| formula | space group | system | method | result |
|---|---|---|---|---|
| Cs2TlVSe4 | I-42m | at 1 GPa | r2SCAN | static dielectric constant κ 11 |
| ZrPd2Ga | Fm-3m | - | HSE06 | calculated energy gap 0.0 eV |